Calculated properties

V8Cr2Ir [#12]; r²SCAN; shear modulus: 69.6 GPa; Young's modulus: 190 GPa; Poisson ratio: 0.36; density: 8.26 g/cm³; hydrostatic bulk modulus: 231 GPa; universal anisotropy index: 1.1
La2AgGa10 [#139]; r²SCAN; colour CIELAB (L*): 83; colour CIELAB (a*): 1; colour CIELAB (b*): -1; colour CIELAB (C*): 1
Cs2TiF6 [#164]; HSE; theoretical least direct gap: 7.21 eV; theoretical band gap with spin-orbit coupling: 7.18 eV
Rb2Rh2US6 [#12]; r²SCAN; electron density of states mass: 2.2 m_e; effective density of conduction states at 300 K: 8e+19 per cm³; distance to the next conduction band of its spin: 0.28 eV; hole mass: 22 m_e; hole density of states mass: 16 m_e; effective density of valence states at 300 K: 1.5e+21 per cm³